DFT results

We ran r2SCAN meta-GGA on TaNbW5Mo in R3m (-1.6% biaxial strain in the (0001) plane) and found that its out-of-plane strain normal to (0001) is 1.676 %. When Li₂TaNbO₆ in R-3 (-3% biaxial strain in the (0001) plane) is calculated with GGA-PBEsol, the out-of-plane strain normal to (0001) is 2.237 %. We ran GGA-PBEsol on Ga₂AlAs₃ in P3m1 (-2.25% biaxial strain in the (0001) plane) and found that its out-of-plane strain normal to (0001) is 1.128 %. When CsRbMg₂Cl₆ in P-6m2 (-1% biaxial strain in the (0001) plane) is calculated with GGA-PBE, the out-of-plane strain normal to (0001) is 0.155 %. When W3Mo in R-3m (+1% biaxial strain in the (0001) plane) is calculated with r2SCAN meta-GGA, the out-of-plane strain normal to (0001) is -0.804 %. We ran GGA-PBE on CdZnO₂ in P3m1 (-1% biaxial strain in the (0001) plane) and found that its out-of-plane strain normal to (0001) is 0.916 %. We ran GGA-PBEsol on YMn₃Nb₃Ge₆ in P6mm (-0.8% biaxial strain in the (0001) plane) and found that its out-of-plane strain normal to (0001) is 0.441 %. We ran PBE+D3(BJ) on NbWO4 in P-6m2 (+0.5% biaxial strain in the (0001) plane) and found that its out-of-plane strain normal to (0001) is -0.221 %.